HISS predicts that hexagonal Al3Ni2CoHf3 (P-62m) has a cell volume per atom of 15.3 Å^3/atom.
r2SCAN meta-GGA predicts that rhombohedral Sc2AsSb (R-3m) has a cell volume per atom of 22.9 Å^3/atom.